Simulation summary

Zn₅Au in #189 by PBEsol => electronic DOS in a window of about ±0.2 eV centered on the Fermi energy 0.163 states/eV per atom, ΔE (vs. Cmmm phase) -45.74 meV atom⁻¹